| crystal | space group | method | remark | result |
|---|---|---|---|---|
| chromium zinc silicide Cr6ZnSi | P4/mmm | DFT-r2SCAN | doubtful | magnetization M 0.75 Bohr magnetons per atom |
| lithium yttrium lutetium arsenide Li6YLuAs4 | C2/m | DFT-r2SCAN | without LO-TO splitting | highest-frequency Γ mode without LO–TO splitting 469 cm^-1 |
| W3CrSi2C6 | P3m1 | DFT-PBEsol | - | bulk modulus 216 GPa |
| C4SiTi2V | P3m1 | MACE-MPA-0 (machine-learned potential) | - | average volume per atom 12.1 Å³/atom |